Formula & Space group & Case & Method & Remark & Result \\
\hline
RbAlO2 & I-42d & - & DFT (LDA) & - & average electron effective mass 0.37 m_e \\
Rh$_{2}$Ni$_{5}$Al$_{7}$ & P2/m & Al$_{\mathrm{Ni}}$ (q = 0) (site 2 of 3), periodic cell with 28 atoms & DFT (r2SCAN) & - & avg. 1NN radial relaxation around the defect (+ outward, − inward) 0.098 Å; maximum change in position of a host atom 0.102 Å \\
La$_{2}$RhIn$_{8}$ & P4/mmm & - & hybrid DFT (HSE06) & doubtful: the average over energy may be far from the value at the Fermi level itself, and can even change the other way & average DOS within approximately ±0.4 eV of the Fermi level 0.336 states/eV per atom \\
Ba2Ag & P-3m1 & (10-10) surface, 8.2 Å film & TM & - & average DOS within approximately ±0.2 eV of the Fermi level 1.215 states/eV per atom \\
Nb$_{6}$IrAu & Pm-3 & - & SOGGA & - & ΔE$_{f}$ -0.29 eV per atom \\
CdAs2 & P41212 & (001) surface, 5.1 Å film & DFT (r2SCAN) & - & CBM depth below vacuum 3.38 eV \\
YbCu2 & P63/mmc & - & GAM & - & average DOS within approximately ±0.4 eV of the Fermi level 0.464 states/eV per atom \\
YTiIr$_{2}$Al & I-4m2 & V$_{\mathrm{Y}}$ (q = 0), periodic cell with 25 atoms & DFT (r2SCAN) & - & avg. 1NN radial relaxation around the defect (+ outward, − inward) 0.007 Å; maximum change in position of a host atom 0.075 Å \\